First-principles data

At the HSE06 level, monoclinic Ti<sub>4</sub>Ru<sub>6</sub>Bi<sub>2</sub>SbAs [Cm] shows an average distance between Sb and its 11 nearest neighbours of 2.873 angstrom and an average distance between As and its 11 nearest neighbours of 2.815 angstrom.